* BN (space group F-43m, cubic), pair made of carbon replacing nitrogen and oxygen replacing nitrogen, charge +1, spin 1/2, about C1 symmetry, nucleus: B with 3 N at 1.53 to 1.54 Å and 1 C at 1.72 Å, 1.72 Å from the atom with the most spin: r2SCAN on HSE06 geometries (remark: in a test radical the isotropic part was over 25% off the all-electron value) isotropic component of the boron-11 hyperfine interaction 22.0 MHz, ¹¹B anisotropic hyperfine constant b (A∥ = a + 2b) 13.4 MHz